First-principles data

gaseous TiMe4, name: tetramethyltitanium / ωB97M-V//ωB97X-D3(BJ) (remark: not checked against measurements) / vertical IE 9.53 eV / adiabatic ionization energy (AIE) including structural rearrangement of the cation 7.04 eV / EA (vertical) 0.26 eV / adiabatic electron affinity 0.82 eV / vertical detachment energy of the anion 1.19 eV
gaseous GeH2(py), name: dihydrido(pyridine)germanium / ωB97M-V//ωB97X-D3(BJ) (remark: not checked against measurements) / vertical IE 7.50 eV / IE_ad 6.79 eV / EA (vertical) 0.22 eV / adiabatic electron affinity 0.60 eV / vertical detachment energy of the anion 0.84 eV
gaseous FeF, name: iron monofluoride / CCSD(T)//ωB97X-D3(BJ) (remark: not checked against measurements; a ground state's spin is unsure) / vertical IE 8.36 eV / IE_ad 8.25 eV / EA (vertical) 1.41 eV / adiabatic electron affinity 1.43 eV
gaseous AlH2(AsH3), name: (arsine)dihydridoaluminium / PBE0-D3(BJ)//ωB97X-D3(BJ) (remark: not checked against measurements) / vertical IE 6.80 eV / IE_ad 6.05 eV / EA (vertical) 0.46 eV / adiabatic electron affinity 0.91 eV / vertical detachment energy of the anion 1.19 eV
gaseous InCl2(dmae), name: dichloro(2-dimethylaminoethoxo)indium / PBE0-D3(BJ)//ωB97X-D3(BJ) (remark: not checked against measurements) / vertical IE 9.33 eV / adiabatic ionization energy (AIE) including structural rearrangement of the cation 8.39 eV / adiabatic electron affinity 1.24 eV / vertical detachment energy of the anion 2.41 eV
gaseous HfF4, name: hafnium tetrafluoride / CCSD(T)//ωB97X-D3(BJ) (remark: not checked against measurements) / vertical IE 15.42 eV / IE_ad 14.34 eV / adiabatic electron affinity 0.41 eV / vertical detachment energy of the anion 2.05 eV
gaseous MoO2S, name: dioxosulfidomolybdenum / ωB97M-V//ωB97X-D3(BJ) (remark: not checked against measurements) / vertical IE 9.82 eV / IE_ad 9.51 eV / EA (vertical) 3.23 eV / adiabatic electron affinity 3.54 eV / vertical detachment energy of the anion 3.81 eV
gaseous Si(NMe2)(OMe)2, name: (dimethylamido)dimethoxosilicon / PBE0-D3(BJ)//ωB97X-D3(BJ) (remark: not checked against measurements) / vertical IE 7.16 eV / IE_ad 5.71 eV / EA (vertical) 0.29 eV / adiabatic electron affinity 1.16 eV / vertical detachment energy of the anion 1.97 eV
gaseous Al(vinyl)Cl, name: chloro(vinyl)aluminium / CCSD(T)//ωB97X-D3(BJ) (remark: not checked against measurements) / vertical IE 7.85 eV / IE_ad 6.99 eV / EA (vertical) 1.24 eV / adiabatic electron affinity 1.73 eV / vertical detachment energy of the anion 2.13 eV
gaseous Cu(NH3), name: amminecopper / r2SCAN-D4//ωB97X-D3(BJ) (remark: not checked against measurements) / vertical IE 6.21 eV / IE_ad 6.08 eV / EA (vertical) 0.31 eV
gaseous GeMe3(SiCl3), name: trimethyl(trichlorosilyl)germane / r2SCAN-D4//ωB97X-D3(BJ) (remark: not checked against measurements) / vertical IE 9.24 eV / IE_ad 8.52 eV / adiabatic electron affinity 0.65 eV / vertical detachment energy of the anion 2.65 eV
gaseous CH2(SiMe3)2, name: bis(trimethylsilyl)methane / B2GP-PLYP-D3(BJ)//ωB97X-D3(BJ) / vertical IE 9.58 eV / IE_ad 8.70 eV
gaseous GeF4(py), name: tetrafluoro(pyridine)germanium / ωB97M-V//ωB97X-D3(BJ) (remark: not checked against measurements) / vertical IE 10.82 eV / adiabatic IP (cation fragments into a weakly bound complex) 9.78 eV / EA (vertical) 0.56 eV / adiabatic electron affinity 1.32 eV / vertical detachment energy of the anion 1.89 eV
gaseous AlH(OH), name: hydrido(hydroxo)aluminium / r2SCAN-D4//ωB97X-D3(BJ) (remark: not checked against measurements) / vertical IE 8.03 eV / IE_ad 7.25 eV / EA (vertical) 0.63 eV / adiabatic electron affinity 0.89 eV / vertical detachment energy of the anion 1.26 eV
gaseous ScH(NHMe)2, name: hydridobis(methylamido)scandium / r2SCAN-D4//ωB97X-D3(BJ) (remark: not checked against measurements) / vertical IE 7.91 eV / adiabatic ionization energy (AIE) including structural rearrangement of the cation 6.48 eV / adiabatic electron affinity 0.36 eV / vertical detachment energy of the anion 0.63 eV
gaseous Zr(SiMe3)Cl3, name: trichloro(trimethylsilyl)zirconium / r2SCAN-D4//ωB97X-D3(BJ) (remark: not checked against measurements) / vertical IE 8.19 eV / IE_ad 7.62 eV / EA (vertical) 0.99 eV / adiabatic electron affinity 1.50 eV / vertical detachment energy of the anion 1.88 eV
gaseous As(vinyl)2, name: divinylarsenic / r2SCAN-D4//ωB97X-D3(BJ) (remark: not checked against measurements) / vertical IE 7.51 eV / IE_ad 7.49 eV / EA (vertical) 1.18 eV / adiabatic electron affinity 1.31 eV / vertical detachment energy of the anion 1.32 eV
gaseous MoOCl3, name: trichlorooxomolybdenum / CCSD(T)//ωB97X-D3(BJ) (remark: not checked against measurements) / vertical IE 8.86 eV / IE_ad 8.62 eV / EA (vertical) 2.50 eV / adiabatic electron affinity 3.07 eV / vertical detachment energy of the anion 3.41 eV
gaseous SnH2(NH2), name: amidodihydridotin / B2GP-PLYP-D3(BJ)//ωB97X-D3(BJ) (remark: not checked against measurements) / vertical IE 7.70 eV / IE_ad 6.88 eV / EA (vertical) 1.06 eV / adiabatic electron affinity 1.74 eV / vertical detachment energy of the anion 2.40 eV
gaseous AlH2(NH2), name: amidodihydridoaluminium / PBE0-D3(BJ)//ωB97X-D3(BJ) / vertical IE 10.02 eV
gaseous SnMeEt, name: ethyl(methyl)tin / ωB97M-V//ωB97X-D3(BJ) (remark: not checked against measurements) / vertical IE 7.82 eV / IE_ad 7.50 eV / EA (vertical) 0.67 eV / adiabatic electron affinity 0.75 eV / vertical detachment energy of the anion 0.79 eV
gaseous RuF2Cl2, name: dichlorodifluororuthenium / B2GP-PLYP-D3(BJ)//ωB97X-D3(BJ) (remark: not checked against measurements; a ground state's spin is unsure) / vertical IE 10.30 eV / IE_ad 9.94 eV / EA (vertical) 3.17 eV / adiabatic electron affinity 4.50 eV
gaseous AlBr, name: aluminium monobromide / CCSD(T)//ωB97X-D3(BJ) / vertical IE 9.16 eV / IE_ad 9.07 eV
gaseous SBr, name: sulfur monobromide / B2GP-PLYP-D3(BJ)//ωB97X-D3(BJ) (remark: not checked against measurements) / vertical IE 9.37 eV / EA (vertical) 2.31 eV / adiabatic electron affinity 2.45 eV / vertical detachment energy of the anion 2.53 eV